crystal & symmetry & case & method & mean outward shift of the defect site's first shell of neighbours [Å] & largest shift of a host atom [Å] \\
\hline
LiBO$_{2}$ & P2$_{1}$/c & neutral O vacancy (3-fold site), 32-atom cell & r2SCAN meta-GGA & -0.296 & 0.631 \\
NiTi$_{7}$Si$_{8}$ & Cm & neutral Si vacancy (site 6 of 6), 32-atom cell & DFT (PBE) & -0.020 & 0.281 \\
Zn$_{5}$CdS$_{3}$Te$_{3}$ & P3m1 & neutral Te antisite on the S site (site 3 of 3), 36-atom cell & DFT-LDA & 0.215 & 0.229 \\
Cr$_{2}$CuS$_{4}$ & I4$_{1}$/amd & neutral Cr vacancy, 28-atom cell & DFT (PBE) & 0.110 & 0.166 \\